Simulation summary

[SevenNet-l3i5 (machine-learned potential)] Zn2SrMgO4 [I-42m]: shear modulus (Hill average) = 29.59 GPa, Young's modulus (Hill average) = 79.25 GPa, elastic constant C11 = 206.7 GPa, elastic constant C12 = 88.20 GPa, elastic constant C13 = 79.61 GPa, elastic constant C33 = 62.28 GPa
[TASK] Na2K2GeO4 [C2/m] (remark: doubtful): hole mass (harmonic mean over directions) = 3.080 m_e
[PET-OMat-S (machine-learned potential)] CaBa [P-3m1]: energy of formation = 0.06 eV/atom
[r²SCAN] RhIr3 [Pm-3m]: density of states within about 0.2 eV of the Fermi level = 1.006 states/eV per atom, Drude plasma energy (mean over directions) = 10.03 eV, resistivity times mean free path, ρλ (mean over directions) = 3.844 10⁻¹⁶ Ω m²
[r²SCAN] AuNb3Ta [Cmmm]: energy of formation = -0.08 eV/atom
[r²SCAN] GaInSe3 [Cc]: energy of formation = -0.69 eV/atom
[HSE06] FeZrCa2O6 [Fm-3m], constrained to the Ba2ZrFeO6 lattice: density of states within about 0.2 eV of the Fermi level = 0.123 states/eV per atom, spin polarisation near the Fermi level = 100 %, largest spin moment on one atom = 3.802 μB
[MACE-MPA-0 (machine-learned potential)] InLa2NaTe4 [P2/m]: shear modulus (Hill average) = 14.85 GPa, Young's modulus (Hill average) = 37.45 GPa, Poisson's ratio (Hill average) = 0.261, longitudinal speed of sound in a polycrystal = 2.978 km/s, transverse speed of sound in a polycrystal = 1.694 km/s, elastic Debye temperature = 168.0 K
[HISS] trigonal BaSi2 [P-3m1]: calculated band gap = 0.00 eV; vs experimental value: BaSi2 (phase not stated): band gap 1.3 eV (indirect, approximate)
[PET-OMat-S (machine-learned potential)] ScRuGa [P-62m] (remark: without LO-TO splitting): top optical phonon = 295 cm-1
[Stillinger-Weber (force field)] Hg2Cd4SeTe5 [P3m1]: lowest optical phonon at the zone centre (negative if imaginary) = 22.21 cm⁻¹
[PET-OMat-S (machine-learned potential)] Ti3W [Amm2]: energy of formation = 0.03 eV/atom
[HSE06] Zn2SSe [I-42d], (110) biaxial strain, ε = -1%: lowest optical phonon at the zone centre (negative if imaginary) = 79.44 cm⁻¹
[PBEsol] Al5P2AsSb2 [I-4m2]: volume = 24.1 Å³/atom
[r²SCAN] CrTaNb [Imma]: lowest optical phonon at the zone centre (negative if imaginary) = 98.29 cm⁻¹
[HSE06] Sr5MgO6 [C2/m], +3% biaxial strain in the (100) plane: calculated smallest direct gap = 4.686 eV
[HSE06] caesium orthovanadate [I-42m]: calculated smallest direct gap = 4.650 eV
[MACE-MPA-0 (machine-learned potential)] Cd3LiCsO4 [Cm]: bulk modulus = 59 GPa
[HSE06+D3] Mg2Al2S2Se3 [P-3m1], -4.5% uniaxial strain along [1-100]: lowest optical phonon at the zone centre (negative if imaginary) = 33.66 cm⁻¹
[r²SCAN] Bi6Ag3PtNi2 [R-3], (0001) biaxial strain, ε = -0.5%: strain normal to the (0001) plane = 0.583 %
[SOGGA11] Ag2Sb [C2/c]: density of states within about 0.2 eV of the Fermi level = 0.474 states/eV per atom, shear modulus (Hill average) = 6.47 GPa, Young's modulus (Hill average) = 18.78 GPa, Poisson's ratio (Hill average) = 0.452, longitudinal speed of sound in a polycrystal = 2.924 km/s, transverse speed of sound in a polycrystal = 0.866 km/s
[SevenNet-l3i5 (machine-learned potential)] Sc2MgGeO6 [P-3m1], +1.6% equibiaxial strain in (0001), other strain components zero: lowest optical phonon at the zone centre (negative if imaginary) = 40.17 cm⁻¹
[MS0] InSc2YN4 [P4mm], +2.25% equibiaxial strain in (001), other strain components zero: energy relative to the unstrained cell = 12.98 meV/atom, mean in-plane stress, positive in tension = 8.606 GPa
[optPBE-vdW] CuFr5O2Se [P4/mmm]: volume = 39.6 Å³/atom